First-principles data

With PBEsol ΔSCF on r2SCAN+rVV10 geometries, we obtain for a C atom (in C9H24N3Zr; bonded to 3 H and N; 3.3 Å above the adsorbate-free surface's top heavy atom) of the adsorbed product of the step O-H* + Zr(NEtMe)4 → O-Zr(NEtMe)3* + HNEtMe on SiO$_2$(101) (α-cristobalite, single SiOH: 4.9 nm⁻²) (at a coverage of 0.61/nm²) (remark: not checked against measurements; the product may have lower forms) a ΔE$_B$(C 1s) relative to C bound to 3 H and N in TEMAZr vapor of 0.34 eV.